DFT results

According to r²SCAN molecular dynamics, the recoil ejection of F from the surface of initially bare diamond(100), with symmetric dimers (2×1), then modified (added F: 4.0 per nm²) (kick along the outward normal to the F atom, which has 1 F-C bond to the surface and is outermost, 1.01 nm² cell at 0 K, one trajectory after a recoil of 5.59 eV) has a magnetization integrated over the atomic spheres of the F at 7.6 fs of 0.00 Bohr magnetons, a magnetization integrated over the atomic spheres of the F at 17.61 fs of 0.00 Bohr magnetons, a magnetization integrated over the atomic spheres of the F at 31.84 fs of 0.47 Bohr magnetons and a magnetization integrated over the atomic spheres of the F at 50.04 fs of 0.57 Bohr magnetons.